Calculated properties

* barium gold zinc germanide (Ba2Au3Zn4Ge) [P-4m2, No. 115]: r²SCAN near-Fermi-level density of states (DOS, window half-width ≈ 0.4 eV) 0.439 states/eV per atom
* lithium strontium tin selenide (Li2SrSnSe4) [I-42m, No. 121], Li_{i}⁰, 32-site supercell: HSE06 theoretical largest gap near EF 2.377 eV, theoretical occupied-unoccupied gap 0.000 eV
* hafnium titanium vanadium nitride (Hf3TiVN5) [R3m, No. 160], v_{V}⁰, 40-atom cell, chemical potentials of the pure elements: MACE-MPA-0 (machine-learned potential) defect formation energy 1.6 eV
* Pb4S2SeTe(10-10) surface [R-3m, No. 166], 6.2 Å thick: MACE-MPA-0 (machine-learned potential) γ_surf 0.3 J m⁻²
* monoclinic InVO4 [C2/m], Hf substituting for V (site 1 of 2), 1 in 4: r²SCAN (remark: doubtful: it relaxed to a cell whose proportions differ from the given one's by over 8%) total spin magnetic moment of the cell 1 Bohr magnetons, max. atomic spin moment ms 0.460 Bohr magnetons
* Sn4Ge4SeTe7 [P1, No. 1], Se_{Ge}⁰ (site 1 of 4), 32-atom cell, chemical potentials of the pure elements: WC (remark: doubtful: it includes the strain energy of another functional's geometry) defect formation energy 1.0 eV
* nickel trifluoride(11-20) surface [R-3, No. 148], 4.8 Å thick: PBEsol γ_surf 0.7 J m⁻²
* La-Y-Al compound LaYAl2 [P4/mmm, No. 123]: r2SCAN+SOC near-Fermi-level density of states (DOS, window half-width ≈ 0.4 eV) 0.451 states/eV per atom
* LaNi4Au [P-6m2]: PBEsol lattice constant a 5.106 angstrom, c-axis length 4.031 angstrom
* In2GaP2As [Cm, No. 8], V_{In}⁰ (site 1 of 4), 36-site supercell: RS-DDH theoretical largest gap near EF 0.453 eV, total spin magnetic moment of the cell 3 Bohr magnetons, max. atomic spin moment ms 0.278 Bohr magnetons
* Mg-La-Ag compound MgLaAg [P31m, No. 157]: r²SCAN near-Fermi-level density of states (DOS, window half-width ≈ 0.4 eV) 0.889 states/eV per atom
* Cs3KNa2P3H3 [R3, No. 146]: HSE06 ΔE_mix vs. P3m1 CsNaPH and P3m1 CsKPH 0.747 meV/atom
* Mo4GaTe4S4 [I-4m2, No. 119]: HSE06 max. atomic spin moment ms 0.236 Bohr magnetons
* strontium magnesium zinc fluoride (SrMgZn2F8) [Cmmm, No. 65], (010) surface plane, 10.6 Å thick: HSE06 theoretical bandgap energy 6.6 eV
* delta-Pd2Al3(11-20) surface [P-3m1, No. 164], 4.2 Å thick: r2SCAN+D3(BJ) γ_surf 1.8 J m⁻²
* cesium potassium zinc arsenide (CsKZn2As2) [P-3m1, No. 164], (11-20) surface plane, 6.3 Å thick: HSE12 (remark: doubtful: it includes the strain energy of another functional's geometry) γ_surf 0.4 J m⁻²